(Mg, Hf) co-doped layered hexagonal AlN with 8.33% Mg and 8.33% Hf on the cation sites, layers held flat, wz (0001) in-plane lattice, ε∥ = -1%, 1 SQS, Al40Mg4Hf4N48 | r2SCAN (remark: not checked against measurements) | lattice parameter a: 3.143 Å | c lattice parameter: 4.550 Å
unpassivated GaN(10-10) surface, reaction WF6 → WF5* + F* (dissociative adsorption), surface cell area 0.99 nm² | r2SCAN+rVV10 | change in the pre-reaction adsorption energy on including ZPE: 0.03 eV | zero-point vibrational energy (ZPVE) correction to the reaction energy of the product relative to the separated reactants: 0.01 eV
HfN (Fm-3m), yttrium diffusing by the vacancy mechanism, occupying the Hf lattice site, associated with a missing Hf atom | optB86b-vdW on r2SCAN geometries (remark: the same calculation in r2SCAN missed its lab check) | diffusion activation energy at constant vacancy concentration: 4.68 eV
rock salt MgO, nearest-neighbor F_O–V_Mg pair, charge +2, spin 3/2, about C2v symmetry, nucleus: O with 6 Mg at 2.08 to 2.14 Å, 5.12 Å from the atom with the most spin, mean of 2 alike | HSE06 (remark: HSE06, which gave the structure, may spread the hole too far) | ¹⁷O isotropic hyperfine coupling constant: -0.68 MHz | anisotropic part b of the ¹⁷O hyperfine interaction (A∥ = a_iso + 2b): -1.77 MHz | e²qQ/h for ¹⁷O: -0.76 MHz | quadrupolar asymmetry parameter ηQ: 0.49 | N↑ − N↓ in the atom's Voronoi cell: 0.029 electrons | s contribution to the site's PAW-sphere spin magnetisation: 0.001 electrons
N-decorated Σ7(321)/[-111] STGB in bcc-W, solute in interstitial positions, 1.06 per nm² of boundary area | r2SCAN + Landauer transport (remark: this method missed its lab check on pure metals' clean boundaries; may not be converged) | additional specific resistance due to the solute: 0.070 fΩ m² | specific resistance: 1.24 fΩ m² | mean probability of electron backscattering at the interface: 50.9 % | Landauer conductance divided by cross-sectional area: 0.4087 ×10¹⁵ S/m²
elementary step SiH2I2* → SiHI2* + H* on the Co/Si-terminated CoSi(100) surface precovered by 2.6 acac nm⁻², 1.56 nm² cell, acac: acetylacetonate | rev-vdW-DF2 (remark: this method missed its lab check on clean surfaces' barriers) | activation energy of the reverse reaction from the separately adsorbed products: 0.34 eV | apparent activation energy relative to the gas-phase reactant: -0.92 eV
reaction Ir(cod)(Cp)* → Ir(Cp)* + cod* on Ir(211) precovered with 7.7 O per nm², 1.82 nm² cell, cod: 1,5-cyclooctadiene | rev-vdW-DF2 | TS Ir···C distance (bond cleavage): 2.89 Å | ν_imag of the transition state (magnitude, slab frozen): 55 cm^-1 | net Bader charge of the adsorbate at the transition state: 1.16 e | zero-point vibrational energy correction to the forward reaction barrier: -0.01 eV
a-GaZnO (Ga:Zn = 5:1), O atom (bonded to 3 Ga; 2.93 Å from the defect) at an O vacancy (charge 0; the missing O was bonded to 3 Ga and 1 Zn; nearest metals Ga at 1.6 Å, Ga at 1.8 Å, Ga at 2.1 Å, Zn at 2.7 Å and Ga at 3.5 Å) | LAK on r2SCAN geometries (remark: such values missed their lab check; a learned potential made the glass) | ¹⁷O NMR quadrupolar coupling parameter C_Q: 5.43 MHz
Ta4N3 (I4/mmm), Fe_N center, vacancy-ordered rock-salt structure, lowest-energy inequivalent site | r2SCAN (remark: not checked against measurements; the ideal crystal is unstable in this method) | defect formation energy of dissolved Fe, chemical potentials set by bulk Fe and N2: 6.09 eV
amorphous Ga-Zn oxide (Ga:Zn = 1:1), O atom (bonded to 1 Ga and 2 Zn; 2.94 Å from the defect) at an O vacancy holding one H (charge +1; as H on metal; the missing O was bonded to 1 Ga and 2 Zn; nearest metals Ga at 1.7 Å, Zn at 2.0 Å, Zn at 2.2 Å, Zn at 2.9 Å and Zn at 3.8 Å) | LAK on r2SCAN geometries (remark: such values missed their lab check; a learned potential made the glass) | ¹⁷O NMR quadrupolar coupling parameter C_Q: 4.56 MHz
a-In–Ga–Zn–O with cation ratio In:Ga:Zn = 2:3:1, O atom (bonded to 1 In and 2 Ga; 3.22 Å from the defect) at an O vacancy (charge 0; the missing O was bonded to 1 In and 2 Ga; nearest metals Ga at 1.6 Å, In at 1.7 Å, Ga at 2.2 Å, Zn at 2.9 Å and In at 3.1 Å) | HSE06 on r2SCAN geometries (remark: such values missed their lab check; a learned potential made the glass) | ¹⁷O NMR quadrupolar coupling parameter C_Q: 5.11 MHz
single Al adatom on bare C54-TiSi2(001), without surface reaction | r2SCAN+rVV10 (remark: this method missed its lab check; rests on an intact structure that is metastable against reacting with the surface; the thin slab distorts; the surface is metastable, as it has a lower form) | adsorption energy relative to the isolated gas-phase atom (positive = exothermic): 3.36 eV
a-In–Ga–Zn–O with cation ratio In:Ga:Zn = 1:1:2, In atom (with a share of the trapped electrons; neighbours O at 2.11, 2.14, 2.29 and 2.30 Å; nearest metal Ga at 2.67 Å; 1.62 Å from the defect) at an O vacancy (charge 0; the missing O was bonded to 1 In, 1 Ga and 2 Zn; nearest metals Ga at 1.6 Å, In at 1.6 Å, Zn at 2.7 Å, Zn at 2.9 Å and Ga at 3.1 Å) | LAK on r2SCAN geometries (remark: such values missed their lab check, which had only other elements; a learned potential made the glass) | nuclear quadrupole interaction constant C_Q(¹¹⁵In): 191 MHz | ηQ: 0.61
product complex of the gas-phase silylation Ta((CH3)3CN)(N(CH3)2)3 + SiHCl3 → Ta((CH3)3CN)(N(CH3)2)2(SiCl3) + HN(CH3)2, calculated as a singlet | ωB97X-D3(BJ) | d(Ta–N) for the bond broken by the reaction: 2.36 Å | MBO of the Ta–N bond that breaks in the reaction: 0.40 | d(H–Si) for the bond broken by the reaction: 2.79 Å | MBO of the H–Si bond that breaks in the reaction: 0.00 | Ta-Si bond distance (bond that forms during the reaction): 2.64 Å | Ta-Si Mayer bond order (bond formed by the reaction): 0.84
SiC (P63mc), cleavage on the (0001) plane, wurtzite structure, cut between atomic planes 1.90 Å apart, with Si outermost on one side and C on the other | r2SCAN | max. atomic magnetic moment (rigid opening displacement δ = 1.4 Å): 0.29 μB | max. atomic magnetic moment (rigid opening displacement δ = 1.9 Å): 0.39 μB | max. atomic magnetic moment (rigid opening displacement δ = 2.6 Å): 0.43 μB | max. atomic magnetic moment (rigid opening displacement δ = 3.6 Å): 0.44 μB
C (Fd-3m), Al on C's site next to B on C's site, charge -1, spin 1/2, about C3v symmetry, nucleus: B with 3 C at 1.54 Å and 1 Al at 1.86 Å, part of the defect and with the most spin | r2SCAN on HSE06 geometries | nuclear quadrupole coupling constant of ¹¹B: 1.07 MHz | N↑ − N↓ in the atom's Voronoi cell: 0.465 electrons
NH2/NH-terminated β-Si3N4(0001) (6.0 and 6.0 nm⁻², respectively), reaction N-H* + AlBr3 → N-AlBr2* + HBr (first ligand exchange), 1.50 nm² surface cell | RPBE//r2SCAN+rVV10 (remark: not checked against measurements) | adsorption energy E_ads of the reactant (negative = exothermic): -1.18 eV | reaction energy with reactants and products at infinite separation: 0.22 eV | final-state energy with the by-product desorbed, referenced to the isolated reactants (best site found): 0.14 eV | reaction energy from isolated reactants to adsorbed products (before desorption): 0.17 eV | E_des of the gas-phase product: 0.04 eV
InGaZnO4 (amorphous, quench rate = 3 K/ps), O atom (bonded to 3 In and 1 Zn; 3.48 Å from the defect) at an O vacancy with one H 2.3 Å away (charge -1; as H on metal; the missing O was bonded to 2 In and 1 Ga; the metals nearest to the vacant site are Ga at 1.4 Å, In at 1.8 Å, In at 2.2 Å, Ga at 3.3 Å and Zn at 3.5 Å) | LAK on r2SCAN geometries (remark: such values missed their lab check; a learned potential made the glass; metals trap two of the electrons, and in HSE06 such forms are almost never as stable as charge +1) | ¹⁷O NMR quadrupolar coupling parameter C_Q: -2.28 MHz
gaseous SrMe2, name: dimethylstrontium | binary-encounter-Bethe (BEB) theory on G0W0 levels//ωB97X-D3(BJ) (remark: not checked against measurements) | total electron-impact ionization cross section at 50 eV: 13.3 Å² | total electron-impact ionization cross section at 70 eV: 13.1 Å² | total electron-impact ionization cross section at 100 eV: 12.0 Å² | total electron-impact ionization cross section at 200 eV: 8.75 Å² | total electron-impact ionization cross section at 500 eV: 4.83 Å² | total electron-impact ionization cross section at 1000 eV: 2.85 Å²
rutile SnO2, nearest-neighbor In_Sn–Nb_Sn pair, Q = +1, S = 1/2, point group ~Cs | DD-PBE0 on HSE06 geometries | total spin-up minus spin-down population of the In atoms: -0.01 electrons | total spin-up minus spin-down population of the Nb atoms: 0.00 electrons | total spin-up minus spin-down population of the O atoms: 1.02 electrons | total spin-up minus spin-down population of the Sn atoms: -0.01 electrons
gaseous phenol | G0W0@ωB97X-D3(BJ)//ωB97X-D3(BJ) | electron binding energy of occupied level 7, numbered downward from the highest with degenerate levels taken together: 14.6 eV | electron binding energy of occupied level 8, numbered downward from the highest with degenerate levels taken together: 15.1 eV | electron binding energy of occupied level 9, numbered downward from the highest with degenerate levels taken together: 15.9 eV | electron binding energy of occupied level 10, numbered downward from the highest with degenerate levels taken together: 16.9 eV | electron binding energy of occupied level 11, numbered downward from the highest with degenerate levels taken together: 18.2 eV | electron binding energy of occupied level 12, numbered downward from the highest with degenerate levels taken together: 19.7 eV
BN (F-43m), Be replacing B at a full screw dislocation, b = 1/2⟨110⟩, u = ⟨110⟩, minimum-energy core found, linear defect density of one per 10.2 Å | r2SCAN (remark: this method missed its lab check in Si) | binding energy to the dislocation (positive = attractive) at a Fermi level 1.66 eV above the VBM: 0.71 eV | binding energy to the dislocation (positive = attractive) at a Fermi level 3.68 eV above the VBM: 0.71 eV
o-HfO2 (Pca2_1), C_O center, charge +1, at a 4-fold site of O, C1 symmetry, atom: the defect's C, with 1 O and 4 Hf as neighbours | r2SCAN | Einstein frequency along the stiffest axis (all other atoms fixed): 757 cm^-1 | Einstein wavenumber along the intermediate principal axis (all other atoms fixed): 636 cm^-1 | lowest principal Einstein frequency of the atom with the rest of the lattice held fixed: 485 cm^-1
amorphous phase of MgSiO3, one Kr atom | rev-vdW-DF2 on r2SCAN+rVV10 geometries (remark: not checked against measurements; a learned potential made the glass; in some cells a lower path may be missing, or counted from a lower form of the glass, or one of the path's saddles is unconfirmed, so the barrier may be too low) | 5-cell median of the bottleneck energy on the easiest permeation path through the glass, relative to the permeant in vacuum: 4.32 eV | migration barrier from the lowest-energy site to the highest saddle point on the most favorable path through the glass, median across 5 simulation cells: 3.59 eV
product complex (PC) for the ligand exchange Al(CH3)2Cl(g) + BBr3(g) → Al(CH3)BrCl(g) + BBr2CH3(g), calculated as a singlet | PW6B95-D3(BJ)//ωB97X-D3(BJ) (remark: not checked against measurements) | H_rel (298 K, separated reactants as zero): -151.8 kJ/mol
an O vacancy with added NH near the interface of amorphous SiO2 on amorphous InGaZnO4, 1.3 Å into the amorphous InGaZnO4 from interface 1 | HSE06 (remark: one site in one model; a lower structure may be missing; the passivant doesn't stay bonded at the defect; the defect moves or rebonds away from this site; an unsure charge correction; not checked against measurements) | E_bind(NH) (relative to the isolated radical, Fermi energy at the VBM of amorphous InGaZnO4, positive if exothermic): 7.89 eV | binding energy of NH relative to the free radical (Fermi energy at the centre of the band gap of amorphous InGaZnO4, positive if favourable): 2.64 eV
second activated complex formed when an aqueous HF2⁻ ion cleaves the silicon–oxygen bond of the SiO2 model compound SiF3-OSiH3, 1 further explicit water, etchant at 1 mol/L, associative path; at this point: Si-O forms | ωB97M-V/SMD//B3LYP-D4 | Si(central)–O(leaving) Wiberg index: 0.61 | IAO partial charge of the central Si: 2.04 e | IAO charge on the leaving O: -0.98 e | Si-O Wiberg bond order (forming bond): 0.05
rhombohedral LaAlO3 (R-3c), nearest-neighbor N_O–V_Al pair, charge +2, atom: O with 1 N at 1.28 Å and 4 La at 2.67 to 3.00 Å, 1.3 Å from the defect | r2SCAN | ground-state q_Bader(O): -0.74 e | defect-induced change in the Bader charge on oxygen: 0.81 e
α-Al2O3 (R-3c), Hf on Al's site next to Si on Al's site, charge -1, spin 1/2, about C3 symmetry, nucleus: O with 3 Al at 1.85 to 1.95 Å and 1 Si at 1.87 Å, 1.87 Å from the atom with the most spin, mean of 3 alike | DD-PBE0 on HSE06 geometries (remark: this charge is never the stable one) | ¹⁷O isotropic hyperfine coupling constant: -94.2 MHz | anisotropic part b of the ¹⁷O hyperfine interaction (A∥ = a_iso + 2b): -12.9 MHz | e²qQ/h for ¹⁷O: 2.03 MHz | N↑ − N↓ in the atom's Voronoi cell: 0.088 electrons
H interstitial in amorphous In-Ga-Zn-O (In:Ga:Zn = 4:1:1), 174-atom supercell, sample 6, EF at the CBM, referenced to ½H2 | HISS (remark: a learned potential made the glass; the activation energy is too high, to judge by measurements) | formation plus migration energy for long-range diffusion, from the lowest-energy site, charge state +1: 0.24 eV
Al3Hf (I4/mmm), unsupported (101) film with a thickness of 0.45 nm, made, D0₂₂ structure, 5 atomic layers, Al-terminated on both faces with the cut 0.90 Å above the next Al layer, 300 K, current along [1-1-1] | RPBE on rescaled r2SCAN geometries (remark: not checked against measurements) | Sharvin conductance per width GSh/W at a Fermi-level offset of -0.2 eV: 2.95 G₀/nm | Sharvin conductance per width GSh/W at a Fermi-level offset of -0.1 eV: 2.99 G₀/nm | Sharvin conductance per width GSh/W at a Fermi-level offset of +0.1 eV: 5.30 G₀/nm | Sharvin conductance per width GSh/W at a Fermi-level offset of +0.2 eV: 5.69 G₀/nm
C-type Y2O3, Si_Y center, charge 0, spin 1/2, on the Y site with 6 O at a mean 2.28 Å, about C1 symmetry, nucleus: Y with 6 O at 2.20 to 2.65 Å, with the most spin | DD-PBE0 on HSE06 geometries (remark: this charge is never the stable one) | N↑ − N↓ in the atom's Voronoi cell: 0.234 electrons